Simulation summary

* MoW3S8 (P-6m2), (0001) biaxial strain, ε = -4.5%: CHGNet 0.3.0+D3(BJ) (machine-learned potential) energy difference ΔE with respect to the unstrained lattice 51.67 meV per atom, average in-plane stress (tensile positive) -10.21 GPa
* cubic cesium lead bromide, uniaxial [110] strain of +2.4%, laterally clamped: rSCAN conduction-band effective mass 0.25 m_0